Computed values

formula	case	functional	q_B(reacting Ru, TS) from Bader charge analysis [e]	q_B(reacting C, TS) from Bader charge analysis [e]	q_B(reacting H, TS) from Bader charge analysis [e]
bare Ru(0001)	reaction Hf(NMe2)4 → C8H23HfN4* + H* (by C-H scission; Hf(NMe2)4 = tetrakis(dimethylamido)hafnium) at a full inhibitor layer of thiophene (bound by thiophene → C4H4S*; 2.5 per nm²), 1.57 nm² cell	r2SCAN+rVV10	0.05	0.61	-0.19